DFT results

Within HSE06+D3(BJ), MoVS2Se2 (P-6m2) is found to have a volume of 17.6 A^3/atom. Within MACE-MPA-0+D3(BJ) (machine-learned potential), Na3TeO3F3 (R3) (pressurized to 12 GPa) is found to have a volume of 11.7 A^3/atom.